[DFT (r2SCAN)] cadmium metagermanate perovskite, (111)-oriented surface: surface energy per unit area = 1.05 J/m2
[DFT (r2SCAN)] Er3ZnN in Pnma, (101) surface: surface energy per unit area = 1.35 J/m2
[DFT (r2SCAN)] MgZrRh2 in No. 194, (20-21)-oriented surface: surface energy per unit area = 1.68 J/m2
[DFT (r2SCAN)] Ir7PtBe2Ga6 in No. 99, (001)-oriented surface: surface energy per unit area = 1.64 J/m2
[DFT (r2SCAN)] TiNb3Re2B4 in No. 38, (131)-oriented surface: surface energy per unit area = 3.39 J/m2
[r2SCAN+rVV10] diniobium pentoxide in No. 12, (201)-oriented surface: surface energy per unit area = 0.78 J/m2
[r2SCAN+rVV10] Tl3ZnCl5 in No. 140, (213)-oriented surface: surface energy per unit area = 0.30 J/m2
[DFT (r2SCAN)] Pd7Se4 in P21212, (221) surface: surface energy per unit area = 0.87 J/m2